Computed values

* NaCrV4O12 [C2/c]: r2SCAN+U formation energy -2.3 eV/atom
* RbK2SnBS5 [Cm, no. 8]: r2SCAN+rVV10 share of the equilibrium shape on its main form of face 23 %
* ScRu2B2 [Fddd, no. 70]: r2SCAN meta-GGA magnetic moment 0.0 μB/atom
* TlGaSe2 [I4/mcm]: HSE06 hybrid DFT computed least direct gap 0.93 eV
* YGe [I4_1/amd, no. 141]: r2SCAN meta-GGA formation energy -0.9 eV/atom
* KTa5Ru4Se2 [P4/mmm, no. 123]: r2SCAN+rVV10 formation energy -0.5 eV/atom
* Mg2RhCu3 [R-3m, no. 166]: r2SCAN meta-GGA formation energy -0.2 eV/atom
* CuMgWMoO8 [P-1, no. 2]: r2SCAN meta-GGA largest atomic moment 0.67 μB, magnetisation 0.00 T, lead of parallel spins over the best other order -17 meV per magnetic atom
* K2CeO3 [C2/m, no. 12]: r2SCAN meta-GGA formation energy -2.6 eV/atom
* Na3VO4 [I-42m]: r2SCAN meta-GGA density 2.61 g/cm³, energy above competing phases 22 meV/atom, cohesive energy 4.73 eV/atom [experiment: Na3VO4 (cubic): density = 2.722 g/cm³]
* Ba2CaIn2O6 [I4/mmm, no. 139], (001) surface: r2SCAN meta-GGA ionization potential 3.9 eV
* Mg3Rh2Cu2CdSb4 [P-4m2, no. 115]: RPBE adsorption energy of H by RPBE -0.21 eV